Relaxed structures from a DFT study of an adatom of Sn on free-standing monolayer 1T-PtSe2

They can include metastable forms and reference structures, such as a clean host or a free molecule. Learned potentials proposed many of the starting structures, and made any amorphous part.

A slab (Pt25Se50Sn, charge -1, net moment 1 μB), relaxed in r2SCAN+rVV10:
76
Lattice="18.4222 0 0 -9.2111 15.9541 0 0 0 19" pbc="T T F"
Se 9.21 1.063 7.248
Se 12.878 1.075 7.246
Se 7.365 4.253 7.237
Se 11.046 4.255 7.222
Se 14.685 4.273 7.215
Se 9.207 7.442 7.226
Se 12.891 7.443 7.228
Se 11.04 10.591 7.228
Se 5.532 1.083 7.272
Se 0.017 4.218 7.331
Se 3.696 4.245 7.28
Se -1.832 7.435 7.258
Se 1.843 7.438 7.273
Se 5.524 7.445 7.254
Se -3.687 10.646 7.258
Se 0.006 10.637 7.261
Se 3.691 10.646 7.274
Se 7.371 10.623 7.26
Se -1.847 13.829 7.27
Se 1.857 13.825 7.27
Se 5.565 13.843 7.336
Se -5.549 13.851 7.331
Se 1.809 1.042 7.395
Se 16.641 1.03 7.369
Se 9.216 13.886 7.376
Pt 7.369 0.001 8.59
Pt 11.056 0.002 8.583
Pt 14.729 0.023 8.636
Pt 5.543 3.199 8.602
Pt 9.21 3.191 8.566
Pt 12.877 3.2 8.57
Pt 16.551 3.2 8.608
Pt 0.001 6.379 8.605
Pt 3.686 6.379 8.595
Pt 7.369 6.38 8.569
Pt 11.05 6.379 8.554
Pt 14.735 6.377 8.565
Pt -1.842 9.57 8.576
Pt 1.845 9.573 8.589
Pt 5.529 9.572 8.589
Pt 9.21 9.552 8.579
Pt 12.891 9.572 8.569
Pt 11.051 12.73 8.62
Pt -3.683 12.763 8.605
Pt 0.003 12.764 8.586
Pt 3.693 12.767 8.611
Pt 3.707 0.017 8.662
Pt 1.87 3.195 8.671
Pt 7.387 12.744 8.65
Pt 9.201 15.95 8.77
Se 7.383 2.127 9.913
Se 11.047 2.131 9.899
Se 14.701 2.164 9.927
Se -1.864 5.333 9.911
Se 1.853 5.346 9.948
Se 5.535 5.326 9.916
Se 9.213 5.318 9.883
Se 12.888 5.326 9.886
Se -3.687 8.505 9.892
Se -0.004 8.515 9.91
Se 3.687 8.51 9.913
Se 7.37 8.5 9.907
Se 11.059 8.496 9.89
Se 9.228 11.649 9.942
Se -5.517 11.671 9.919
Se -1.835 11.691 9.909
Se 1.84 11.698 9.916
Se 5.521 11.677 9.939
Se -3.651 14.884 9.944
Se 0.005 14.891 9.908
Se 3.664 14.9 9.931
Se 3.728 2.146 9.981
Se 0.001 2.189 10.119
Se -7.312 14.856 10.117
Se 7.316 14.862 10.103
Sn 0.131 0.053 11.785

A slab (Pt25Se50Sn, charge -1, net moment 3 μB), relaxed in r2SCAN+rVV10:
76
Lattice="18.4222 0 0 -9.2111 15.9541 0 0 0 19" pbc="T T F"
Se 11.065 4.233 7.35
Se 5.53 7.433 7.329
Se 9.211 7.411 7.305
Se 12.893 7.432 7.329
Se 7.364 10.59 7.31
Se 11.059 10.588 7.309
Se 9.212 13.744 7.333
Se 5.527 1.089 7.383
Se 9.212 1.064 7.361
Se 12.887 1.093 7.378
Se 3.656 4.221 7.421
Se 7.357 4.234 7.35
Se 14.768 4.22 7.421
Se -1.829 7.438 7.39
Se 1.83 7.438 7.39
Se -3.684 10.646 7.353
Se 0.001 10.645 7.364
Se 3.685 10.646 7.354
Se -1.852 13.839 7.373
Se 1.852 13.839 7.373
Se -5.546 13.873 7.419
Se 5.549 13.872 7.419
Se 0 4.244 7.511
Se 1.765 1.081 7.568
Se 16.659 1.081 7.567
Pt 9.212 9.54 8.637
Pt 7.36 0.005 8.7
Pt 11.062 0.005 8.699
Pt 5.531 3.196 8.723
Pt 9.211 3.187 8.68
Pt 12.892 3.196 8.722
Pt -3.687 6.388 8.697
Pt 3.688 6.389 8.697
Pt 7.369 6.374 8.66
Pt 11.053 6.374 8.659
Pt -1.844 9.585 8.689
Pt 1.845 9.585 8.689
Pt 5.529 9.563 8.66
Pt 12.895 9.562 8.659
Pt 7.383 12.729 8.683
Pt 11.041 12.729 8.681
Pt -3.691 12.769 8.697
Pt 0.001 12.774 8.688
Pt 3.692 12.77 8.697
Pt 3.698 0.025 8.779
Pt 14.726 0.025 8.775
Pt 0 6.406 8.76
Pt 9.211 15.863 8.837
Pt -1.85 3.227 8.853
Pt 1.851 3.227 8.853
Se 7.381 2.131 10.022
Se 11.042 2.131 10.022
Se 5.537 5.338 10.021
Se 9.212 5.322 9.988
Se 12.886 5.338 10.02
Se -3.694 8.523 10.003
Se 3.695 8.524 10.004
Se 7.373 8.501 9.976
Se 11.051 8.502 9.976
Se 0.001 8.555 10.036
Se 9.213 11.641 9.99
Se -5.532 11.673 10.001
Se -1.842 11.708 10.009
Se 1.844 11.708 10.009
Se 5.533 11.674 10.002
Se 0.001 14.896 10.016
Se 3.655 14.88 10.047
Se 3.728 2.143 10.114
Se 14.694 2.142 10.112
Se -1.872 5.398 10.098
Se 1.873 5.398 10.098
Se -3.655 14.877 10.051
Se -7.322 14.811 10.172
Se 7.329 14.809 10.178
Se 0 2.62 10.474
Sn 0 0.228 11.695

A slab (Pt25Se50Sn, charge -1, net moment 1 μB), relaxed in HSE06:
76
Lattice="18.4601 0 0 -9.23 15.9869 0 0 0 19" pbc="T T F"
Se 9.23 13.652 7.346
Se 7.372 10.568 7.407
Se 11.089 10.567 7.406
Se 7.364 4.214 7.544
Se 11.097 4.214 7.545
Se 5.551 7.423 7.463
Se 9.23 7.388 7.452
Se 12.91 7.423 7.463
Se -1.835 7.459 7.54
Se 1.836 7.459 7.54
Se -3.694 10.671 7.483
Se 0 10.681 7.5
Se 3.695 10.671 7.483
Se -1.852 13.879 7.528
Se 1.853 13.879 7.529
Se 5.485 1.064 7.62
Se 9.23 1.059 7.556
Se 12.975 1.064 7.621
Se 3.655 4.206 7.616
Se 14.806 4.206 7.616
Se -5.552 13.913 7.559
Se 5.552 13.913 7.56
Se 0 4.282 7.721
Se 1.734 1.11 7.856
Se 16.726 1.11 7.856
Pt 9.23 9.539 8.721
Pt -3.698 6.409 8.828
Pt 3.698 6.41 8.827
Pt 7.384 6.369 8.795
Pt 11.077 6.369 8.796
Pt -1.851 9.616 8.803
Pt 1.851 9.616 8.803
Pt 5.539 9.566 8.758
Pt 12.922 9.566 8.758
Pt 7.384 12.718 8.755
Pt 11.076 12.718 8.755
Pt -3.702 12.795 8.815
Pt 0 12.802 8.817
Pt 3.702 12.795 8.815
Pt 7.377 -0.001 8.863
Pt 11.083 -0.001 8.864
Pt 5.527 3.189 8.909
Pt 9.23 3.181 8.854
Pt 12.934 3.189 8.909
Pt 0 6.456 8.911
Pt 3.672 0.007 8.967
Pt 14.789 0.007 8.967
Pt 9.23 15.797 9.025
Pt -1.841 3.288 9.075
Pt 1.842 3.288 9.075
Se 9.23 11.641 10.02
Se 9.23 5.33 10.122
Se 5.541 5.36 10.146
Se 12.919 5.36 10.146
Se 7.387 8.513 10.055
Se 11.073 8.513 10.055
Se -3.7 8.551 10.1
Se 0 8.615 10.142
Se 3.701 8.551 10.1
Se -5.537 11.675 10.084
Se -1.851 11.733 10.108
Se 1.851 11.733 10.108
Se 5.538 11.675 10.084
Se 0 14.915 10.143
Se 7.393 2.126 10.18
Se 11.067 2.126 10.18
Se -1.883 5.486 10.246
Se 1.884 5.486 10.246
Se -7.322 14.757 10.235
Se 7.323 14.756 10.234
Se -3.669 14.888 10.174
Se 3.67 14.888 10.174
Se 3.709 2.144 10.295
Se 14.752 2.144 10.295
Se 0 2.954 10.737
Sn 0.002 0.493 11.654

A slab (Pt25Se50Sn, charge -2), relaxed in r2SCAN+rVV10:
76
Lattice="18.4222 0 0 -9.2111 15.9541 0 0 0 19" pbc="T T F"
Se 7.354 10.494 7.335
Se 11.064 10.501 7.337
Se 9.209 13.684 7.325
Se 5.54 7.405 7.432
Se 9.208 7.378 7.415
Se 12.878 7.405 7.431
Se -3.691 10.658 7.449
Se 3.687 10.658 7.449
Se 9.21 1.06 7.539
Se 7.344 4.21 7.519
Se 11.072 4.211 7.518
Se -1.838 7.446 7.511
Se 1.834 7.446 7.512
Se -0.002 10.667 7.469
Se -5.545 13.906 7.535
Se -1.85 13.858 7.506
Se 1.847 13.859 7.507
Se 5.542 13.908 7.538
Se 5.466 1.065 7.604
Se 12.956 1.065 7.607
Se 3.658 4.191 7.588
Se 14.759 4.191 7.588
Se -0.002 4.28 7.699
Se 1.724 1.109 7.837
Se 16.693 1.108 7.839
Pt 9.209 9.524 8.705
Pt 5.528 9.55 8.741
Pt 12.891 9.55 8.741
Pt 7.371 12.709 8.727
Pt 11.047 12.708 8.728
Pt -3.689 6.394 8.824
Pt 3.685 6.393 8.824
Pt 7.367 6.359 8.791
Pt 11.052 6.359 8.79
Pt -1.852 9.602 8.793
Pt 1.848 9.602 8.793
Pt -3.702 12.777 8.807
Pt -0.002 12.781 8.815
Pt 3.699 12.777 8.808
Pt 7.36 0.003 8.868
Pt 11.06 0.003 8.868
Pt 5.516 3.186 8.917
Pt 9.209 3.177 8.856
Pt 12.902 3.187 8.917
Pt -0.002 6.452 8.905
Pt 3.655 0.018 8.98
Pt 14.763 0.019 8.984
Pt 9.21 15.748 9.032
Pt -1.835 3.286 9.07
Pt 1.83 3.285 9.071
Se 9.209 11.624 10.008
Se 9.209 5.323 10.138
Se -3.701 8.546 10.112
Se 3.697 8.546 10.112
Se 7.369 8.503 10.065
Se 11.049 8.504 10.064
Se -5.547 11.658 10.076
Se -1.854 11.712 10.122
Se 1.85 11.712 10.123
Se 5.544 11.659 10.075
Se 7.373 2.123 10.21
Se 11.045 2.123 10.21
Se 5.521 5.358 10.17
Se 12.898 5.359 10.17
Se -0.002 8.608 10.153
Se -3.666 14.861 10.199
Se -0.002 14.883 10.17
Se 3.663 14.86 10.202
Se 3.686 2.15 10.327
Se 14.733 2.151 10.329
Se -1.874 5.482 10.268
Se 1.869 5.481 10.269
Se -7.309 14.736 10.28
Se 7.304 14.741 10.287
Se -0.005 2.901 10.772
Sn -0.012 0.474 11.675

A slab (Pt25Se50Sn, charge -2), relaxed in r2SCAN+rVV10:
76
Lattice="18.4222 0 0 -9.2111 15.9541 0 0 0 19" pbc="T T F"
Se 5.56 1.099 7.224
Se 9.211 1.07 7.226
Se 12.862 1.101 7.218
Se 3.726 4.262 7.229
Se 7.371 4.259 7.21
Se 11.051 4.257 7.208
Se 14.692 4.266 7.219
Se -1.837 7.433 7.243
Se 1.84 7.434 7.243
Se 5.531 7.444 7.228
Se 9.21 7.444 7.21
Se 12.892 7.445 7.225
Se -3.694 10.649 7.246
Se 0 10.638 7.232
Se 3.695 10.647 7.243
Se 7.385 10.603 7.229
Se 11.041 10.587 7.22
Se -1.857 13.832 7.247
Se 1.857 13.831 7.244
Se 0.001 4.208 7.327
Se -5.568 13.853 7.335
Se 5.569 13.851 7.327
Se 1.783 1.024 7.388
Se 16.646 1.028 7.384
Se 9.216 13.901 7.388
Pt 9.211 3.194 8.547
Pt 7.371 6.382 8.55
Pt 11.052 6.382 8.547
Pt 3.705 0.024 8.638
Pt 7.364 0.003 8.566
Pt 11.061 0.004 8.562
Pt 14.722 0.022 8.628
Pt 1.867 3.193 8.636
Pt 5.548 3.204 8.572
Pt 12.875 3.204 8.566
Pt 16.553 3.197 8.63
Pt -3.682 6.376 8.561
Pt 0.001 6.377 8.585
Pt 3.685 6.378 8.564
Pt -5.53 9.577 8.565
Pt -1.843 9.572 8.557
Pt 1.845 9.573 8.556
Pt 5.532 9.578 8.563
Pt 9.212 9.55 8.571
Pt 7.381 12.743 8.636
Pt 11.045 12.736 8.635
Pt -3.689 12.768 8.591
Pt 0.001 12.767 8.557
Pt 3.69 12.767 8.585
Pt 0.001 0.002 8.794
Se 7.38 2.126 9.889
Se 11.045 2.126 9.886
Se 3.732 2.157 9.938
Se 14.692 2.154 9.929
Se -1.856 5.343 9.913
Se 1.858 5.343 9.914
Se 5.529 5.33 9.891
Se 9.212 5.32 9.866
Se 12.894 5.328 9.885
Se -3.681 8.509 9.884
Se 0.001 8.519 9.886
Se 3.683 8.512 9.883
Se 7.362 8.504 9.89
Se 11.061 8.503 9.888
Se 9.213 11.646 9.937
Se -5.513 11.673 9.918
Se -1.833 11.696 9.887
Se 1.835 11.696 9.886
Se 5.514 11.676 9.915
Se -3.653 14.893 9.92
Se 0.003 14.89 9.884
Se 3.658 14.893 9.912
Se 0.004 2.185 10.146
Se 7.325 14.86 10.145
Se -7.326 14.869 10.152
Sn 18.417 0.006 11.792

A slab (Pt25Se50Sn, charge -2), relaxed in r2SCAN+rVV10:
76
Lattice="18.4222 0 0 -9.2111 15.9541 0 0 0 19" pbc="T T F"
Se 7.358 10.492 7.332
Se 11.069 10.506 7.34
Se 9.213 13.688 7.324
Se 5.545 7.408 7.433
Se 9.212 7.381 7.418
Se 12.883 7.407 7.435
Se -3.686 10.661 7.449
Se 3.692 10.661 7.45
Se 9.216 1.064 7.542
Se 7.348 4.214 7.522
Se 11.077 4.214 7.523
Se -1.834 7.449 7.514
Se 1.838 7.448 7.513
Se 0.003 10.67 7.47
Se -5.541 13.908 7.535
Se -1.845 13.861 7.506
Se 1.851 13.863 7.508
Se 5.545 13.914 7.539
Se 5.474 1.069 7.603
Se 12.963 1.07 7.613
Se 3.664 4.195 7.589
Se 14.764 4.193 7.594
Se 0.001 4.284 7.702
Se 1.728 1.113 7.837
Se 16.696 1.112 7.843
Pt 9.213 9.527 8.706
Pt 5.532 9.553 8.742
Pt 12.895 9.553 8.742
Pt 7.375 12.713 8.724
Pt 11.051 12.711 8.729
Pt -3.685 6.398 8.828
Pt 3.689 6.396 8.826
Pt 7.371 6.362 8.793
Pt 11.056 6.362 8.794
Pt -1.847 9.605 8.794
Pt 1.853 9.605 8.794
Pt -3.698 12.78 8.808
Pt 0.003 12.784 8.816
Pt 3.703 12.781 8.809
Pt 7.365 0.006 8.869
Pt 11.065 0.006 8.872
Pt 5.52 3.188 8.918
Pt 9.214 3.18 8.859
Pt 12.906 3.19 8.923
Pt 0.002 6.455 8.908
Pt 3.659 0.022 8.978
Pt 14.768 0.022 8.989
Pt 9.216 15.752 9.034
Pt -1.83 3.289 9.075
Pt 1.834 3.289 9.072
Se 9.211 11.628 10.008
Se 9.214 5.327 10.142
Se 3.701 8.55 10.114
Se 7.373 8.507 10.067
Se 11.053 8.508 10.067
Se -3.696 8.55 10.114
Se -5.542 11.661 10.077
Se -1.85 11.716 10.123
Se 1.855 11.715 10.123
Se 5.55 11.663 10.073
Se 7.377 2.125 10.212
Se 11.049 2.125 10.215
Se 5.526 5.361 10.171
Se 12.902 5.363 10.176
Se 0.003 8.612 10.155
Se -3.662 14.864 10.198
Se 0.002 14.885 10.172
Se 3.667 14.862 10.205
Se 3.692 2.152 10.326
Se 14.74 2.154 10.336
Se -1.87 5.486 10.272
Se 1.873 5.483 10.272
Se -7.303 14.738 10.277
Se 7.31 14.746 10.293
Se 0 2.905 10.776
Sn -0.021 0.478 11.675

A slab (Pt25Se50Sn, charge -2), relaxed in HSE06:
76
Lattice="18.4601 0 0 -9.23 15.9869 0 0 0 19" pbc="T T F"
Se 9.231 13.698 7.33
Se 9.232 7.382 7.443
Se 7.372 10.511 7.358
Se 11.09 10.496 7.351
Se 5.555 7.416 7.46
Se 12.908 7.415 7.462
Se -1.839 7.457 7.536
Se 1.84 7.458 7.534
Se -3.697 10.677 7.473
Se 0 10.686 7.49
Se 3.698 10.677 7.471
Se -1.851 13.888 7.532
Se 1.851 13.887 7.53
Se 5.481 1.066 7.638
Se 9.23 1.06 7.571
Se 12.977 1.066 7.636
Se 3.673 4.201 7.616
Se 7.367 4.213 7.551
Se 11.097 4.213 7.553
Se 14.791 4.201 7.617
Se -5.552 13.938 7.562
Se 5.552 13.935 7.558
Se 0.001 4.286 7.723
Se 1.738 1.112 7.861
Se 16.724 1.112 7.858
Pt 9.231 9.534 8.703
Pt 5.542 9.566 8.743
Pt 12.92 9.565 8.744
Pt 7.389 12.731 8.72
Pt 11.072 12.732 8.719
Pt -3.693 6.404 8.831
Pt 3.696 6.405 8.828
Pt 7.385 6.368 8.798
Pt 11.076 6.368 8.799
Pt -1.853 9.619 8.793
Pt 1.853 9.619 8.792
Pt -3.708 12.801 8.809
Pt 0 12.804 8.816
Pt 3.708 12.8 8.807
Pt 7.375 0 8.877
Pt 11.085 -0.001 8.876
Pt 5.531 3.191 8.925
Pt 9.231 3.18 8.868
Pt 12.932 3.19 8.925
Pt 0.001 6.461 8.907
Pt 3.665 0.017 8.989
Pt 14.797 0.014 8.984
Pt 9.229 15.781 9.024
Pt -1.834 3.291 9.075
Pt 1.838 3.293 9.074
Se 7.386 8.52 10.047
Se 11.075 8.52 10.047
Se 9.232 11.643 9.977
Se 9.23 5.332 10.128
Se -3.699 8.559 10.094
Se 0.001 8.623 10.132
Se 3.701 8.559 10.092
Se -5.557 11.68 10.051
Se -1.855 11.732 10.1
Se 1.856 11.732 10.1
Se 5.555 11.679 10.053
Se 7.391 2.123 10.199
Se 11.071 2.123 10.199
Se 5.535 5.367 10.156
Se 12.926 5.366 10.156
Se 1.876 5.488 10.248
Se -3.673 14.885 10.185
Se 0.001 14.908 10.153
Se 3.674 14.884 10.182
Se 3.694 2.154 10.311
Se 14.766 2.151 10.308
Se -1.872 5.487 10.25
Se -7.331 14.779 10.264
Se 7.334 14.766 10.25
Se 0.006 2.914 10.754
Sn 0.019 0.491 11.67

A slab (Pt25Se50Sn, charge +2), relaxed in HSE06:
76
Lattice="18.4601 0 0 -9.23 15.9869 0 0 0 19" pbc="T T F"
Se 9.23 1.051 7.246
Se 7.372 4.263 7.214
Se 11.089 4.263 7.214
Se 5.52 7.478 7.246
Se 9.23 7.482 7.214
Se 12.941 7.478 7.246
Se 5.502 1.044 7.3
Se 12.959 1.044 7.301
Se 3.649 4.252 7.301
Se 14.812 4.252 7.301
Se -1.829 7.467 7.304
Se 1.829 7.468 7.304
Se -3.683 10.679 7.304
Se 0 10.665 7.314
Se 3.684 10.679 7.304
Se 7.378 10.711 7.301
Se 11.083 10.711 7.301
Se -1.854 13.847 7.304
Se 1.855 13.847 7.304
Se 1.834 1.066 7.353
Se 16.627 1.066 7.353
Se 0 4.251 7.354
Se -5.554 13.872 7.354
Se 5.555 13.872 7.354
Se 9.23 13.877 7.353
Pt 9.23 3.206 8.519
Pt 7.386 6.401 8.519
Pt 11.075 6.401 8.519
Pt 7.389 0.009 8.577
Pt 11.072 0.009 8.577
Pt 5.551 3.211 8.557
Pt 12.91 3.211 8.557
Pt -3.696 6.404 8.577
Pt 0 6.404 8.629
Pt 3.697 6.404 8.577
Pt -5.538 9.594 8.577
Pt -1.845 9.599 8.609
Pt 1.846 9.599 8.609
Pt 5.538 9.594 8.577
Pt 9.23 9.585 8.557
Pt -3.69 12.795 8.629
Pt 0 12.796 8.61
Pt 3.69 12.795 8.629
Pt 0 0.007 8.665
Pt 3.713 0.03 8.659
Pt 14.748 0.03 8.659
Pt 1.877 3.21 8.659
Pt 16.584 3.21 8.659
Pt 7.394 12.767 8.659
Pt 11.066 12.767 8.659
Se 9.23 5.336 9.815
Se 3.748 2.171 9.936
Se 7.402 2.163 9.85
Se 11.059 2.163 9.85
Se 14.712 2.171 9.936
Se 5.568 5.338 9.85
Se 12.893 5.338 9.85
Se -1.871 5.354 9.928
Se 1.871 5.354 9.928
Se -3.711 8.522 9.883
Se 0 8.536 9.918
Se 3.712 8.522 9.883
Se 7.397 8.506 9.85
Se 11.064 8.506 9.85
Se -5.534 11.7 9.928
Se -1.843 11.729 9.918
Se 1.844 11.729 9.918
Se 5.535 11.7 9.928
Se 9.23 11.666 9.936
Se -3.663 14.94 9.928
Se 3.664 14.94 9.928
Se 0 14.95 9.883
Se 0 2.173 10.009
Se -7.354 14.911 10.008
Se 7.354 14.911 10.008
Sn 0 0.006 11.786

A slab (Pt25Se50Sn, charge +1, net moment 1 μB), relaxed in HSE06:
76
Lattice="18.4601 0 0 -9.23 15.9869 0 0 0 19" pbc="T T F"
Se 9.23 7.442 7.343
Se 5.501 1.06 7.434
Se 9.23 1.057 7.381
Se 12.959 1.06 7.434
Se 7.365 4.245 7.373
Se 11.096 4.245 7.374
Se -1.826 7.458 7.443
Se 1.826 7.458 7.443
Se 5.53 7.453 7.367
Se 12.931 7.453 7.367
Se -3.686 10.666 7.404
Se 0 10.662 7.42
Se 3.687 10.666 7.404
Se 7.375 10.663 7.385
Se 11.086 10.663 7.385
Se 9.23 13.71 7.352
Se -5.555 13.875 7.441
Se -1.853 13.855 7.407
Se 1.854 13.855 7.407
Se 5.556 13.875 7.441
Se 3.634 4.227 7.466
Se 14.827 4.227 7.466
Se 1.787 1.106 7.576
Se 16.674 1.106 7.576
Se 0 4.26 7.564
Pt 7.385 0.005 8.701
Pt 11.076 0.005 8.701
Pt 5.539 3.199 8.723
Pt 9.23 3.195 8.672
Pt 12.922 3.199 8.723
Pt -3.695 6.404 8.716
Pt 3.695 6.404 8.716
Pt 7.384 6.385 8.662
Pt 11.077 6.385 8.662
Pt -1.847 9.604 8.723
Pt 1.847 9.604 8.723
Pt 5.537 9.581 8.684
Pt 9.23 9.564 8.656
Pt 12.923 9.581 8.684
Pt 7.394 12.739 8.722
Pt 11.067 12.739 8.722
Pt -3.694 12.793 8.719
Pt 0 12.797 8.711
Pt 3.695 12.793 8.719
Pt 3.7 0.023 8.775
Pt 14.761 0.024 8.775
Pt 0 6.422 8.795
Pt 9.23 15.91 8.791
Pt -1.852 3.235 8.887
Pt 1.852 3.235 8.887
Se 7.401 2.142 9.997
Se 11.06 2.142 9.997
Se 5.558 5.341 10
Se 9.23 5.327 9.967
Se 12.903 5.341 10
Se -3.709 8.533 10.004
Se 3.71 8.533 10.004
Se 7.394 8.506 9.966
Se 11.066 8.506 9.966
Se -5.531 11.696 10.02
Se -1.848 11.737 10.016
Se 1.848 11.737 10.016
Se 5.532 11.696 10.02
Se 9.23 11.654 10.008
Se -3.667 14.922 10.03
Se 0 14.937 9.999
Se 3.668 14.922 10.031
Se 3.742 2.141 10.103
Se 14.719 2.141 10.103
Se -1.886 5.408 10.104
Se 1.887 5.408 10.104
Se 0 8.572 10.051
Se -7.319 14.859 10.095
Se 7.32 14.859 10.096
Se 0 2.68 10.513
Sn 0 0.221 11.657

A slab (Pt25Se50Sn, charge +1, net moment 1 μB), relaxed in HSE06:
76
Lattice="18.4601 0 0 -9.23 15.9869 0 0 0 19" pbc="T T F"
Se 9.223 1.05 7.235
Se 7.368 4.254 7.216
Se 11.072 4.254 7.203
Se 14.761 4.258 7.236
Se 5.52 7.463 7.236
Se 9.22 7.462 7.202
Se 12.921 7.46 7.209
Se 11.068 10.657 7.235
Se 5.504 1.048 7.285
Se 12.931 1.049 7.257
Se 16.645 1.041 7.327
Se 1.835 1.06 7.343
Se 0.009 4.245 7.307
Se 3.656 4.242 7.288
Se -1.836 7.456 7.254
Se 1.836 7.458 7.27
Se -3.69 10.667 7.252
Se 0.001 10.658 7.267
Se 3.685 10.666 7.268
Se 7.373 10.679 7.259
Se -1.852 13.848 7.267
Se 1.85 13.845 7.268
Se -5.548 13.871 7.303
Se 5.552 13.863 7.309
Se 9.223 13.895 7.327
Pt 9.225 3.196 8.518
Pt 12.904 3.201 8.531
Pt 7.379 6.392 8.518
Pt 11.067 6.39 8.504
Pt 14.757 6.394 8.532
Pt 9.224 9.575 8.53
Pt 12.916 9.584 8.53
Pt 3.71 0.013 8.632
Pt 7.384 -0.002 8.559
Pt 11.07 -0.001 8.553
Pt 14.756 0.012 8.605
Pt 1.866 3.204 8.637
Pt 5.543 3.201 8.557
Pt 16.579 3.207 8.584
Pt -0.005 6.396 8.581
Pt 3.69 6.395 8.561
Pt -1.85 9.589 8.557
Pt 1.842 9.592 8.57
Pt 5.534 9.588 8.553
Pt -3.693 12.784 8.578
Pt -0.002 12.787 8.569
Pt 3.69 12.789 8.585
Pt 7.389 12.775 8.609
Pt 11.067 12.755 8.583
Pt 9.223 15.984 8.672
Se 7.395 2.143 9.846
Se 11.062 2.144 9.835
Se 5.554 5.332 9.847
Se 9.228 5.328 9.811
Se 12.899 5.334 9.822
Se -3.71 8.517 9.837
Se 7.389 8.509 9.835
Se 11.068 8.505 9.821
Se 3.728 2.149 9.924
Se 14.727 2.161 9.879
Se -1.877 5.343 9.866
Se 1.854 5.354 9.899
Se -0.01 8.529 9.871
Se 3.698 8.521 9.859
Se -5.54 11.69 9.864
Se -1.848 11.714 9.869
Se 1.841 11.721 9.876
Se 5.534 11.702 9.883
Se 9.237 11.674 9.879
Se -3.665 14.915 9.896
Se -0.002 14.929 9.858
Se 3.671 14.93 9.882
Se -0.005 2.191 9.98
Se -7.331 14.886 9.975
Se 7.348 14.902 9.971
Sn 0.321 0.169 11.798

A slab (Pt25Se50Sn), relaxed in HSE06:
76
Lattice="18.4601 0 0 -9.23 15.9869 0 0 0 19" pbc="T T F"
Se 9.23 13.598 7.377
Se 9.23 1.058 7.544
Se 7.359 4.22 7.544
Se 11.101 4.22 7.544
Se 5.544 7.433 7.485
Se 9.23 7.403 7.471
Se 12.917 7.433 7.484
Se 7.37 10.624 7.475
Se 11.09 10.624 7.475
Se -3.691 10.665 7.512
Se 0 10.671 7.527
Se 3.691 10.665 7.512
Se -1.853 13.869 7.536
Se 1.854 13.869 7.536
Se 5.489 1.065 7.61
Se 12.972 1.065 7.61
Se 3.634 4.208 7.633
Se 14.826 4.208 7.633
Se -1.829 7.458 7.569
Se 1.83 7.458 7.569
Se -5.555 13.887 7.573
Se 5.555 13.887 7.573
Se 0 4.276 7.746
Se 1.737 1.114 7.848
Se 16.724 1.114 7.848
Pt 9.23 3.184 8.844
Pt -3.698 6.41 8.848
Pt 3.699 6.41 8.848
Pt 7.383 6.372 8.805
Pt 11.077 6.372 8.805
Pt 9.23 9.546 8.755
Pt -1.848 9.612 8.834
Pt 1.849 9.612 8.834
Pt 5.537 9.569 8.791
Pt 12.924 9.569 8.791
Pt 7.383 12.709 8.817
Pt 11.078 12.709 8.816
Pt -3.696 12.791 8.836
Pt 0 12.8 8.831
Pt 3.697 12.791 8.836
Pt 7.38 0.001 8.856
Pt 11.08 0.001 8.856
Pt 5.529 3.191 8.904
Pt 12.932 3.191 8.904
Pt 0 6.449 8.941
Pt 3.683 0.007 8.953
Pt 14.778 0.007 8.953
Pt 9.23 15.806 9.004
Pt -1.843 3.277 9.096
Pt 1.843 3.277 9.096
Se 9.23 5.326 10.125
Se -3.702 8.544 10.125
Se 3.703 8.544 10.125
Se 7.391 8.507 10.08
Se 11.069 8.507 10.08
Se 9.23 11.637 10.083
Se -5.518 11.674 10.133
Se -1.847 11.736 10.13
Se 1.847 11.736 10.13
Se 5.519 11.674 10.133
Se 0 14.923 10.141
Se 7.398 2.13 10.169
Se 11.062 2.13 10.169
Se 5.549 5.353 10.154
Se 12.912 5.353 10.154
Se 0 8.607 10.173
Se -7.303 14.77 10.236
Se 7.304 14.77 10.236
Se -3.665 14.898 10.174
Se 3.665 14.898 10.174
Se 3.729 2.133 10.292
Se 14.732 2.133 10.292
Se -1.891 5.474 10.268
Se 1.891 5.474 10.268
Se 0 2.948 10.758
Sn 0 0.412 11.623
